| Crystal | Space group | System | Method | Remark | Result |
|---|---|---|---|---|---|
| 4H-silicon carbide | No. 186 | F_C, on the quasi-cubic site of C, net spin 1 μB at charge 0 and 0 μB at charge -1, in a metastable form at charge -1 | HISS | this method missed its lab check | (0/-) charge transition level above the VBM 3.54 eV; (0/-) charge transition level below the CBM 0.14 eV |
| interstitial O in amorphous In-Ga-Zn-O with an In:Ga:Zn atomic ratio of 5:1:3 | - | at a site where it rests at charge 0 as a peroxide ion, with O bonded to Zn at 2.02 Å, Zn at 2.03 Å, In at 2.40 Å, and O bonded to In at 2.13 Å, In at 2.14 Å | hybrid DFT (HSE06) | a learned potential made the glass; not checked against measurements, and a related check on crystals missed; one site in one model; includes a lasting rearrangement of the glass | (0/2-) charge transition level above the VBM 1.33 eV |
| monoclinic hafnium oxide | No. 14 | Ru_Hf | hybrid DFT (HSE06) | less sure for a partly filled d or f shell; the host's gap may be too narrow | (-/2-) charge transition level above the VBM 4.09 eV; (-/2-) charge transition level below the CBM 1.60 eV; (2-/4-) charge transition level above the VBM 5.21 eV; (2-/4-) charge transition level below the CBM 0.47 eV |
| Mn_Zr point defect in suspended monolayer 1T-ZrS2 | - | - | dielectric-dependent range-separated hybrid r2SCAN | the defect holds the carrier little better than the perfect sheet does; one charge is never the lowest in HSE06 (negative U); such values missed their lab check | (+/0) charge transition level above the VBM 0.08 eV; (+/0) charge transition level below the CBM 2.78 eV; CTL (+1/0) w.r.t. vacuum -7.43 eV |
| O substituting for Se beside an empty Se site in the other Se sublayer of an unsupported 2H-WSe2 monolayer | - | - | r2SCAN+rVV10 with spin–orbit coupling | such values missed their lab check | (0/-) charge transition level above the VBM 1.29 eV; (0/-) charge transition level below the CBM 0.12 eV; CTL (0/-1) w.r.t. vacuum -3.80 eV |
| N_O in a-InGaZnO4 | - | mean over 6 sites with 1 In + 1 Ga + 1 Zn around the replaced O | hybrid DFT (HSE06) | a learned potential made the glass; not checked against measurements, and a related check on crystals missed | (+/-) charge transition level above the VBM 1.60 eV |
| anatase (titanium dioxide) | - | Br_O | HSE06 + a hydrogenic model with r2SCAN's band mass | the host's gap is unsure; this method missed its lab check | (+/0) charge transition level above the VBM 3.68 eV; (+/0) charge transition level below the CBM 0.00 eV |
| aluminum nitride | - | Au_Al, in its lowest form at each charge | DFT (r2SCAN) | not checked against measurements | (0/-) charge transition level above the VBM 1.59 eV; rate of change with pressure of E_T − E_V for the (0/-1) level 6 meV/GPa; d(E_C − E_T)/dp, 0/-1 level 36 meV/GPa |
| GaAl7N8 | Cm | Ru on Ga's site, an ordered alloy | r2SCAN with HSE06 band edges | less sure for a partly filled d or f shell; the host's gap may be too narrow | (2+/+) charge transition level above the VBM 1.04 eV; (2+/+) charge transition level below the CBM 4.19 eV; (+/0) charge transition level above the VBM 2.91 eV; (+/0) charge transition level below the CBM 2.32 eV; (0/-) charge transition level above the VBM 3.63 eV; (0/-) charge transition level below the CBM 1.60 eV |
| monoclinic As2Se3 | P21/c | interstitial Ta | hybrid DFT (HSE06) | a lower state may be missing; spin-orbit coupling matters here, and is left out; less sure for a partly filled d or f shell; this method missed its lab check | (+/-) charge transition level above the VBM 1.23 eV; (+/-) charge transition level below the CBM 0.83 eV |
| YAl3N4 | No. 8 | Cu_Al, an ordered alloy, on the 2a site with 4 N neighbours at a mean 1.96 Å | hybrid DFT (HSE06) | less sure for a partly filled d or f shell; a charge may not be stable; the carriers may be the host's own; the host's gap may be too narrow; this method missed its lab check | (4+/3+) charge transition level above the VBM 0.24 eV; (4+/3+) charge transition level below the CBM 3.50 eV |
| boron carbide | No. 8 | F_C, on the 2a site with 4 B neighbours at a mean 1.56 Å | G0W0@r2SCAN + r2SCAN relaxation energies | the host's gap may be too narrow; not converged with the cell's size; not checked against measurements | (+/-) charge transition level above the VBM 1.84 eV |